Formula & Space group & System & Method & Remark & Energy released on O2 uptake [eV per molecule] \\
\hline
RbInSe2 & No. 140 & species: O2, start: crystal & r2SCAN & the crystal is unstable & 3.48 \\
CsCd2Se3 & P21 & - & r2SCAN+rVV10 & the crystal is unstable & 3.40 \\